First-principles data

Within PBEsol, Co5Al4Si (space group P4/mmm) is found to have a compression modulus of 200 GPa. TaAgCu4 (space group F-43m) was studied in PBEsol, where its compression modulus equals 186 GPa. Within PBEsol, IrTiCu6 (space group P4/mmm) is found to have a compression modulus of 181 GPa. Hf2InN2 (space group P2/m) was studied in r2SCAN+D3(BJ), where its compression modulus equals 88 GPa.